Calculated properties

With r2SCAN+rVV10, we obtain for OsRb₂CsBr₈ (space group P-1, no. 2) a magnitude of the Os spin magnetic moment with spin-orbit coupling of 1.27 μ_B. With DFT-r2SCAN, we obtain for Rh₆LaGeSi₃ (space group P-6m2, no. 187) a Ge 4s electron count per atom (filled states) of 1.3, a mean energy of the filled germanium 4s states measured from the Fermi level of -9.93 eV, a Ge 4p electron count per atom (filled states) of 2.7, a mean energy of the filled germanium 4p states measured from the Fermi level of -4.64 eV, a Si 3p electron count per atom (filled states) of 2.6 and a mean energy of the filled silicon 3p states measured from the Fermi level of -4.14 eV. Calculations on NaGd(SO4)2 (space group P21/m) with DFT-r2SCAN yield an elastic modulus c46 of 11.2 GPa. With DFT-r2SCAN, we obtain for MnHgCu₂S₄ (space group I-42m, no. 121) an average net Bader charge per Cu atom of 0.64 e, an average net Bader charge per Hg atom of 0.58 e, an average net Bader charge per Mn atom of 1.23 e and an average net Bader charge per S atom of -0.77 e.